First-principles data

1. Rb₃NaH₄Po₄ in Imm2, no. 44: HISS cell volume per atom 32.5 Å³ per atom
2. SnSi₃ in Cm, no. 8, -1.5% biaxial strain in the (001) plane: r²SCAN total energy per atom referenced to zero strain 5.378 meV per atom, mean in-plane stress σ∥ (positive = tensile) -2.504 GPa
3. Sn2Cd3SeTe4 in R-3m: rVV10 (remark: doubtful) density of states within about 0.2 eV of the Fermi energy 0.255 states/eV per atom
4. MgCdS₂ in R3m, no. 160, at 3 GPa: r²SCAN cell volume per atom 22.9 Å³ per atom